compound	space group	theory	volume [Å³ per atom]
YGaO3	R-3c	LDA	10.7